Simulation summary

ZrV$_4$Ru$_5$ (P4/mmm, tetragonal), neutral zirconium on the ruthenium site (14-fold site), supercell size: 40 atoms; r²SCAN+rVV10; density of states within about 0.4 eV of the Fermi level: 0.967 states/eV per atom
CdHgZn$_2$Se$_4$ (P1, triclinic), neutral cadmium on the mercury site, 32 atoms per supercell, pure elements as reference; r²SCAN; formation energy: -1.04 eV
MgAg$_8$Sn$_2$ (P-1, triclinic), neutral silver-site vacancy (site 1 of 4), supercell size: 33 atoms; LDA; density of states within about 0.4 eV of the Fermi level: 0.290 states/eV per atom
L12 Pt$_3$In, zinc substituting for platinum, 1-in-24 replacement; HSE06; density of states within about 0.4 eV of the Fermi level: 0.461 states/eV per atom